Computed values

We ran PET-OMat-S (machine-learned potential) on Mn2STe (space group R-3m) and found that its formation energy per atom is -0.28 eV per atom. When Sc3InAl2N6 (space group Cm) (+1.5% biaxial strain in the (001) plane, other dimensions held) is calculated with DFT (PBE), the electron band mass is 0.50 m₀.